Compound; Space group; System; Theory; G0W0-corrected r2SCAN minimum direct band gap [eV]; Minimum direct gap minus fundamental gap from G0W0 on top of r2SCAN [eV]
triclinic (NH4)2Rb3Al4TaF22; #1; start: r²SCAN; G0W0@r²SCAN; 10.03; 0.00
rhombohedral TiGeF6; #146; -; G0W0@r²SCAN; 7.48; 0.08
rhombohedral Ba2(VO)3(PF6)F12; #155; start: r²SCAN; G0W0@r²SCAN; 8.78; 0.00
cubic NaMgIrH6; #216; start: r²SCAN; G0W0@r²SCAN; 5.80; 0.12